{"compound": "Cs₂PdH₂", "space_group": "Pnnm", "system": "platinum-for-palladium substitution (Pt_Pd), site fraction 1/6", "method": "DFT (LDA)", "computed largest eigenvalue gap in the neighborhood of the Fermi level [eV]": 1.887, "computed E_LUMO − E_HOMO [eV]": 1.887}
{"compound": "Ti5Ru6Zn", "space_group": "Immm", "system": "neutral Zn-on-Ru antisite (next to 6 Ru, 6 Ti and 2 Zn), 24-atom cell, from the pure elements", "method": "r2SCAN+SOC", "remark": "doubtful: it includes the strain energy of another functional's geometry", "E_form [eV]": 0.9}
{"compound": "ScPd2Ga", "space_group": "Fm-3m", "method": "DFT (PBEsol)", "ΔHf [eV per atom]": -0.9}
{"compound": "ordered Cd₀.₅Zn₀.₅Te", "space_group": "Cm", "system": "aluminum-for-zinc substitution (Al_Zn) (site 3 of 4), site fraction 1/12", "method": "hybrid DFT (HSE06)", "computed E_LUMO − E_HOMO [eV]": 0.000}
{"compound": "InAl₃As₂Sb₂", "space_group": "P3m1", "system": "(11-20) surface plane, t_film = 6.4 Å", "method": "DFT (PBEsol)", "IP [eV]": 5.1}
{"compound": "RbLi₂Br₃", "space_group": "Immm", "method": "SCAN", "computed band gap Eg [eV]": 4.9}
{"compound": "Ca₈AuBi₅", "space_group": "I-4", "method": "MACE-MPA-0+D3(BJ) (machine-learned potential)", "Hill shear modulus [GPa]": 16.65, "Young's modulus (Voigt–Reuss–Hill average) [GPa]": 44.11, "C11 [GPa]": 83.26, "C12 [GPa]": 19.86, "C13 [GPa]": 22.38, "C33 [GPa]": 81.54}
{"compound": "Ba₂Ir₂S₃O", "space_group": "Pm", "method": "HISS", "average DOS within approximately ±0.4 eV of the Fermi level [states/eV per atom]": 0.311}
{"compound": "Sc₄AgCu₂Ga", "space_group": "R-3m", "method": "PET-MAD-S 1.6 (machine-learned potential)", "V/N [A^3/atom]": 18}
{"compound": "CuAl2-type Ta₂Ni", "system": "indium-for-tantalum substitution (In_Ta), site fraction 1/16", "method": "HISS", "average DOS within approximately ±0.4 eV of the Fermi level [states/eV per atom]": 0.607}
{"compound": "TiIrAl5", "space_group": "P4/mmm", "method": "DFT (r2SCAN)", "a [Å]": 4.141, "unit-cell parameter c [Å]": 6.586}
{"compound": "FePtNi₄", "space_group": "P2/m", "method": "PET-OMat-S (machine-learned potential)", "Hill shear modulus [GPa]": 94.35, "Young's modulus (Voigt–Reuss–Hill average) [GPa]": 215.8, "Voigt-Reuss-Hill Poisson ratio ν_VRH": 0.144, "vL (polycrystal) [km/s]": 4.467, "transverse elastic wave velocity in the polycrystal [km/s]": 2.881, "Debye temperature ΘD from the average sound velocity [K]": 413.3}
{"compound": "AgCu₅", "space_group": "Cmmm", "method": "EAM (force field)", "Hill shear modulus [GPa]": 46.58, "Young's modulus (Voigt–Reuss–Hill average) [GPa]": 126.1, "Voigt-Reuss-Hill Poisson ratio ν_VRH": 0.354, "vL (polycrystal) [km/s]": 4.728, "transverse elastic wave velocity in the polycrystal [km/s]": 2.250, "Debye temperature ΘD from the average sound velocity [K]": 322.1}
{"compound": "La₂YNi", "space_group": "Pnma", "system": "neutral nickel vacancy (V_Ni), vs. pure elements, 32 atoms/cell", "method": "DFT (r2SCAN)", "E_form [eV]": 0.9}
{"compound": "Mg₂Zn₂Se₃Te", "space_group": "Cm", "system": "(010) surface plane, t_film = 4.2 Å", "method": "DFT (PBEsol)", "E_vac − E_CBM [eV]": 3.3}
{"compound": "In₆AlP₃As₄", "space_group": "Cm", "system": "neutral phosphorus vacancy (V_P) (site 2 of 3), 42 atoms/cell", "method": "BEEF-vdW", "average DOS within approximately ±0.4 eV of the Fermi level [states/eV per atom]": 0.399}
{"compound": "SrAuAg", "space_group": "Pnma", "system": "(110) surface plane, t_film = 7.9 Å", "method": "optB88-vdW", "electron work function [eV]": 3.0}
{"compound": "TaZn₃", "space_group": "P6₃/mmc", "method": "hybrid DFT (HSE06)", "average DOS within approximately ±0.4 eV of the Fermi level [states/eV per atom]": 0.265}
{"compound": "ZnCd₃Hg₂O₆", "space_group": "Cm", "method": "DFT (r2SCAN)", "remark": "doubtful", "hole effective mass mh* harmonically averaged over directions [m0]": 1.063}
{"compound": "K₆MnTe₄", "space_group": "P6₃mc", "system": "gallium-for-manganese substitution (Ga_Mn), site fraction 1/4", "method": "DFT (LDA)", "remark": "doubtful: the moment doesn't fit the electron count, so bands are partly filled on this k-mesh", "net spin magnetic moment per cell [μB]": 15.44, "largest local spin magnetic moment μ_spin [μB]": 4.052}
{"compound": "Hf₂TaZr₃GaBi₂", "space_group": "Amm2", "method": "SCAN", "average DOS within approximately ±0.4 eV of the Fermi level [states/eV per atom]": 0.595}
{"compound": "Ag₃NO₃Se", "space_group": "R3c", "system": "bromine-for-selenium substitution (Br_Se), site fraction 1/4", "method": "DFT (PBEsol)", "net spin magnetic moment per cell [μB]": 0.982, "largest local spin magnetic moment μ_spin [μB]": 0.165}
{"compound": "Ta₃B₂", "space_group": "P4/mbm", "system": "sodium-for-tantalum substitution (Na_Ta) (12-fold site), site fraction 1/18", "method": "SCAN", "average DOS within approximately ±0.4 eV of the Fermi level [states/eV per atom]": 0.303}
{"compound": "α-yttrium pyrosilicate", "space_group": "P-1", "method": "hybrid DFT (HSE06)", "computed largest eigenvalue gap in the neighborhood of the Fermi level [eV]": 6.569, "computed E_LUMO − E_HOMO [eV]": 6.569}